Simulation summary

compound  symmetry  case  theory  remark  result
B2 ZrRu  -  under biaxial strain of -1.5% in the (001) plane  DFT (PBEsol)  -  electronic density of states near the Fermi level (within about 0.2 eV) 0.308 states/eV per atom; free-carrier plasma energy averaged over all directions 5.109 eV; ab-plane unscreened plasma frequency 5.191 eV; unscreened plasma frequency along c 4.939 eV; direction-averaged ρλ 15.32 10⁻¹⁶ Ω m²; resistivity–mean free path product in the basal plane 14.86 10⁻¹⁶ Ω m²
hcp La  P6₃/mmc, #194  under biaxial strain of -2.25% in the (101̄0) plane  DFT (PBE)  -  electronic density of states near the Fermi level (within about 0.2 eV) 1.857 states/eV per atom
Heusler HfNi₂Al  -  with the lattice vectors of HfNi₂Ga  r2SCAN+rVV10  -  electronic density of states near the Fermi level (within about 0.2 eV) 0.673 states/eV per atom; Fermi velocity averaged over the Fermi surface 4.084 10⁵ m/s; maximum atom-resolved spin moment 0.000 Bohr magnetons
TaHfWC₃  I4mm, #107  -  r2SCAN meta-GGA  -  electronic density of states near the Fermi level (within about 0.2 eV) 0.314 states/eV per atom
ordered Ta₀.₇₅Nb₀.₂₅C  P4/mmm, #123  -  r2SCAN meta-GGA  -  electronic density of states near the Fermi level (within about 0.2 eV) 0.300 states/eV per atom; G_VRH 219.2 GPa; polycrystalline Young's modulus (Hill) 539.3 GPa; elastic tensor component C11 611.8 GPa; elastic tensor component C12 254.8 GPa; elastic tensor component C13 128.1 GPa
TiMoN  P3m1, #156  -  RPBE  -  electronic density of states near the Fermi level (within about 0.2 eV) 0.401 states/eV per atom; Fermi velocity averaged over the Fermi surface 4.917 10⁵ m/s; free-carrier plasma energy averaged over all directions 4.871 eV; ab-plane unscreened plasma frequency 4.763 eV; unscreened plasma frequency along c 5.079 eV; direction-averaged ρλ 11.40 10⁻¹⁶ Ω m²
B2 RuAl  Pm-3m  -  r2SCAN meta-GGA  -  electronic density of states near the Fermi level (within about 0.2 eV) 0.758 states/eV per atom; Fermi velocity averaged over the Fermi surface 5.803 10⁵ m/s; free-carrier plasma energy averaged over all directions 8.034 eV; direction-averaged ρλ 5.543 10⁻¹⁶ Ω m²
B2 LuAg  -  -  DFT (PBE)  -  electronic density of states near the Fermi level (within about 0.2 eV) 0.534 states/eV per atom; Fermi velocity averaged over the Fermi surface 6.240 10⁵ m/s; free-carrier plasma energy averaged over all directions 5.338 eV; direction-averaged ρλ 12.04 10⁻¹⁶ Ω m²
SrPd₂As₂  I4/mmm, #139  -  r2SCAN meta-GGA  -  electronic density of states near the Fermi level (within about 0.2 eV) 0.379 states/eV per atom
Hf₂Ge  I4/mcm, #140  under biaxial strain of -1.2% in the (001) plane  DFT (PBEsol)  doubtful: the k-mesh, or the interpolation on it, may be too coarse  electronic density of states near the Fermi level (within about 0.2 eV) 0.422 states/eV per atom
cubic Laves phase LaIr₂  -  with the lattice vectors of LaPt₂  DFT (PBEsol)  doubtful  electronic density of states near the Fermi level (within about 0.2 eV) 0.571 states/eV per atom
δ-AuSn  P6₃/mmc, #194  -  r2SCAN meta-GGA  -  electronic density of states near the Fermi level (within about 0.2 eV) 0.314 states/eV per atom; Fermi velocity averaged over the Fermi surface 12.02 10⁵ m/s